First-principles data

PbCdPF [No. 129], neutral Cd antisite on the Pb site, 32-atom cell, from the pure elements
functional: PBE
remark: doubtful: it includes the strain energy of another functional's geometry
E_form: 0.70 eV

Mg3CdF8 [Pmmm], neutral H interstitial, 36-atom cell, from the pure elements
functional: PBE
remark: doubtful: it includes the strain energy of another functional's geometry
E_form: 2.49 eV